## AlPAs2 (P-3m1)
DFT (PBEsol) results
calculated Eg: 0.00 eV

## ordered Sn0.25Si0.25Ge0.5 (P3m1)
rVV10 results
calculated Eg: 0.00 eV

## ordered Sn0.5Si0.5SF (Pmn2_1)
HSE06@PBE results
calculated Eg: 1.93 eV

## ordered Sn0.2Si0.8C (P3m1), 6 GPa
DFT (PBE) results
calculated Eg: 0.54 eV

## ordered Ge0.5Si0.5O2 (P-42_1m)
DFT (PBE) results
calculated Eg: 2.84 eV

## ordered Cd0.5Zn0.5SnO3 (R3), shear strain of +3.6% between the [0001] and [11-20] directions
PBE0@PBE results
calculated Eg: 3.36 eV

## ordered KCl0.75Br0.25 (R-3m), +3% (0001) biaxial strain
PBE+D3 results
calculated Eg: 4.43 eV

## ScInO3 (P6_3/mmc), 3 GPa
DFT (PBEsol) results
calculated Eg: 2.41 eV

## HfTi6N7 (C2/m), -2.4% uniaxial strain along [001]
DFT (r2SCAN) results
calculated Eg: 0.00 eV

## Ru4Pt2NiAl7 (P4mm), at 6 GPa
DFT (r2SCAN) results
calculated Eg: 0.00 eV

## Zn5CdO6 (P3m1)
DFT (PBEsol) results
calculated Eg: 0.15 eV

## HfTaC2 (P4/mmm), 5 GPa
WC results
calculated Eg: 0.00 eV

## ordered InSe0.5S0.5 (Pmn2_1), -1.6% (001) biaxial strain
mBJ results
calculated Eg: 1.68 eV

## yttrium tantalate (I-4m2)
PBE0 results
calculated Eg: 4.83 eV
measured: YTaO4 (phase not stated): optical gap 5.2 eV (luminescence excitation spectrum)

## ordered Cs0.75Rb1.25O (Cm), Cm ordered phase, 58% dissimilar pairs
DFT (PBEsol) results
calculated Eg: 0.49 eV

## ordered Hg0.5Zn0.5Se (P3m1), P3m1 ordered phase, 25% dissimilar pairs
DFT (LDA) results
calculated Eg: 0.00 eV